* BST 50/50 (BaSrTi2O6) (space group Pmm2): PBEsol E_form -3.25 eV/atom
* lanthanum disilicide (LaSi2) (space group I4/mmm): PBEsol E_form -0.25 eV/atom; vs measured: LaSi2 (I41/amd): formation enthalpy = -183 kJ/mol, or -0.633 eV/atom (298 K)
* Ag3Bi2ScSe6 (space group P-3m1): PET-MAD-S 1.6 (machine-learned potential) E_form -0.63 eV/atom
* Tb2Fe2In (space group C2/c): PBE E_form -0.10 eV/atom
* NbAs2 (space group Pa-3): PBEsol (remark: doubtful: it includes the strain energy of another functional's geometry) E_form 0.23 eV/atom
* Ba2HfPbO6 (space group P4/mmm): SevenNet-l3i5 (machine-learned potential) E_form -2.53 eV/atom
* YSc6InN8 (space group Pmm2): PBE E_form -1.57 eV/atom
* FeNi2O3 (space group P-3m1): vdW-DF-C09 (remark: not the ground state) E_form -0.89 eV/atom
* HfWO5 (space group Pmn2_1): PBE (remark: doubtful: it includes the strain energy of another functional's geometry) E_form -2.71 eV/atom
* CaAl2HfO6 (space group I-42m): revTPSS (remark: doubtful: it includes the strain energy of another functional's geometry) E_form -3.12 eV/atom
* SiSnGe2O8 (space group Cmmm): PBE (remark: doubtful: it includes the strain energy of another functional's geometry) E_form -1.78 eV/atom
* ordered Hf0.5Ti0.5C (space group Cm): PET-OMAD-S (machine-learned potential) E_form -0.92 eV/atom
* Rb4TiSe4 (space group P-43m): LDA E_form -1.19 eV/atom
* HfZrSi2O8 (space group I-4m2): PBE (remark: doubtful: it includes the strain energy of another functional's geometry) E_form -3.12 eV/atom
* InGaAlP3 (space group P3m1): MACE-MPA-0 (machine-learned potential) E_form -0.40 eV/atom
* Gd2Ti2O5Te2 (space group I4/mmm): PBE+U E_form -3.03 eV/atom